We ran ωB97X-D3(BJ) on gaseous BMe2(O2CH)⁻ (doublet, anion of: (formato)dimethylborane) (remark: the ion is at best metastable) and found that its ZPE correction is 2.706 eV. We ran ωB97X-D3(BJ) on gaseous Sr(allyl)2 (name: bis(allyl)strontium) and found that its ZPE correction is 3.705 eV.